Task: estimate the r2SCAN result for Ba3CaSe4 [P4/mmm].
Answer: lattice constant a 4.611 Å, lattice constant c 12.94 Å, density 4.633 g/cm³, mean distance to the nearest neighbour 3.141 Å, shortest distance from Ba to its first shell of neighbours 3.147 Å and longest distance from Ba to its first shell of neighbours 3.416 Å

Q: What does OFR2 give for ScMoCr4 [F-43m]?
A: The formation energy is 0.1 eV per atom.

Task: estimate the PBEsol+SOC result for FeCo4Mn [P6/mmm] (uniaxial strain ε = +1.2% along [0001]) (remark: doubtful).
Answer: magnetic moment 0.7 μB per atom

Task: estimate the EAM (force field) result for TaCo2Cu [P4/mmm] (remark: doubtful: it relaxed to a cell whose proportions differ from the given one's by over 8%).
Answer: bulk modulus 211 GPa

Q: What does r²SCAN+rVV10 give for Mo2SSe2Te [P3m1]?
A: The lowest optical phonon at the zone centre (negative if imaginary) is 22.61 cm⁻¹.

Task: estimate the rSCAN result for MgZrPd2 [Fm-3m].
Answer: density of states within about 0.2 eV of the Fermi level 0.612 states/eV per atom and mean Fermi velocity 5.412 10⁵ m/s

Q: What does LDA give for Co4Ni [I4/m]?
A: The magnetic moment is 1.4 μB per atom.

Q: What does r2SCAN give for Y2SiMoO8 [I-4] (-1.2% isotropic strain within the (001) plane)?
A: The strain normal to the (001) plane is 1.006 %.

Task: estimate the HSE06 result for Ba2Ca2SiGeO8 [Pm].
Answer: density 4.393 g/cm³, mean distance to the nearest neighbour 1.909 Å, lattice constant a 5.643 Å, lattice constant b 5.823 Å, lattice constant c 7.060 Å and β of the conventional cell 108.1 °

Task: estimate the HISS+SOC result for Ca2PtAuP2 [P-6m2] (remark: without LO-TO splitting).
Answer: highest zone-center phonon 301 cm⁻¹

Q: What does HSEsol give for SrCaZnGa [F-43m] (on the lattice of SrCaMgGa)?
A: The density of states within about 0.2 eV of the Fermi level is 0.543 states/eV per atom.

Task: estimate the PBE0 result for K2ZrCl2I4 [C2/m].
Answer: calculated band gap 3.4 eV